α-cristobalite SiO2(101) with 4.9 single silanols per nm², Hf atom (in Cl3H2HfO3Si; bonded to O and 3 Cl, and to O of the surface) of the adsorbed product of the step Si-O-H* + HfCl4 → Si-O-HfCl3* + HCl (earlier: SiCl4 binds at O-H and loses Cl as HCl, then H2O replaces the grafted group's Cl with OH, releasing HCl (three times)), coverage 0.61 per nm² / r²SCAN ΔSCF on r²SCAN+rVV10 geometries (remark: its lab check passed, but had no case like this; its calibration, in a metal, may not carry over; the product may have lower forms; less sure for a transition metal in a compound) / Hf 4f7/2 binding energy (referenced to the vacuum level of the adsorbate-free surface, calibrated to one measured line): 23.05 eV
elementary step *Ta(N(CH3)2)5 → *Ta(N(CH3)2)4 + *N(CH3)2 over the Si-terminated TaSi2 (10-12) facet / rev-vdW-DF2 / d_TS(Ta-N), breaking bond: 3.03 Å / imaginary frequency of the transition state (magnitude, rigid slab): 32 cm-1 / Bader charge on the adsorbate in the transition state (net): -0.16 e / zero-point energy correction to the forward activation energy: 0.10 eV
gaseous BBr3, name: boron tribromide / ωB97X-D3(BJ) / distance from central B to ligand Br: 1.892 Å / θ_Br-B-Br: 120 degrees
non-crystalline In–Ga–Zn oxide with [In]:[Ga]:[Zn] = 1:1:4, Ga atom (bonded to 4 O; 2.74 Å from the defect) at an O vacancy holding one H (charge -1; as H on metal; the missing O was bonded to 1 Ga and 2 Zn; nearest metals Zn at 1.6 Å, Zn at 1.7 Å, Zn at 2.1 Å, Zn at 2.2 Å and Zn at 3.3 Å) / r2SCAN (remark: such values missed their lab check; a learned potential made the glass; it may ionize in a larger cell; metals trap two of the electrons, and in HSE06 such forms are almost never as stable as charge +1; includes a lasting rearrangement of the glass) / nuclear quadrupole coupling constant C_Q of ⁷¹Ga: 8.8 MHz / asymmetry parameter η of the electric field gradient tensor: 0.72
reaction SiF4(NH3)(g) + e⁻ → SiF4(g) + NH3⁺(g) + 2e⁻ / ωB97M-V//ωB97X-D3(BJ) (remark: not checked against measurements) / thermochemical threshold at 0 K: 10.44 eV
molecular O2 at an interstitial site in a-InGaZnO4 with a reduced density of 5.53 g/cm³, charge -2, as a peroxide ion, with O bonded to Zn at 2.04 Å, In at 2.35 Å, and O bonded to Ga at 1.88 Å, In at 2.26 Å / r2SCAN (remark: a learned potential made the glass) / distance between the two bonded oxygen atoms: 1.496 Å / highest harmonic vibrational frequency of the defect atoms (host fixed): 835 cm-1 / mean Bader charge on those oxygen atoms: -0.72 e
the reaction cyclo[CH(Si)CHCHCHCH]* → (Cp)* + Si* on Si/Ti-terminated C54-TiSi2(131) (axes a < b < c) / harmonic transition-state theory on rev-vdW-DF2 (remark: this method missed its lab check on barriers; the saddle is mainly another motion than the bond's breaking) / log10 k_fwd (s⁻¹) at 200 °C: 11.0 / log10 k_fwd (s⁻¹) at 300 °C: 11.2 / log10 k_fwd (s⁻¹) at 400 °C: 11.4 / log10 k_b (s⁻¹ per site, unit coverages) at 300 °C: 2.1
Ni adatom on free-standing monolayer GaS / HSE06 (remark: such values missed their lab check) / (+1/0) level relative to the valence band maximum: 1.35 eV / (+1/0) level's depth below the conduction band minimum: 1.88 eV / ε(+1/0) vs. vacuum: -5.42 eV
aminated (001) surface of monoclinic HfO2 with 3.8 bridging NH2 and 3.8 bridging OH groups per nm², Hf atom (in C6H18HfN3; bonded to 3 N, and to N and 2 O of the surface) of the adsorbed product of the step N-H* + Hf(NMe2)4 → N-Hf(NMe2)3* + HNMe2, coverage 0.95 per nm² / r²SCAN ΔSCF on r²SCAN+rVV10 geometries (remark: its lab check passed, but had no case like this; the surface is metastable, as it has a lower form; the product may have lower forms; less sure for a transition metal in a compound) / Hf 4f7/2 binding energy shift relative to the substrate peak: -0.94 eV / initial-state component of the Hf 4f7/2 binding energy shift with respect to the substrate line: -0.89 eV / final-state relaxation term in BE(Hf 4f7/2) − BE(substrate Hf 4f7/2): -0.05 eV
ionizing collision of an electron with a free MnF2 molecule producing MnF + F⁺ + 2e / PBE0-D3(BJ)//ωB97X-D3(BJ) (remark: not checked against measurements) / thermochemical threshold at 0 K: 22.85 eV
the gas-phase dissociation SiH(NH2)3 → SiH(NH2)2 + NH2 / ωB97M-V//ωB97X-D3(BJ) (remark: not checked against measurements) / D_0: 4.79 eV
gas-phase reaction VOCl3 + HF → VOFCl2 + HCl / PBE0-D3(BJ) (remark: not checked against measurements) / ΔH_298K for the reaction: -6.0 kJ mol⁻¹ / entropy of reaction at 298 K and 1 bar: 11 J/(mol K)